Formula	Symmetry	Theory	ΔEf [eV/atom]
Mn2InO4	Fd-3m	PBE+U	-1.96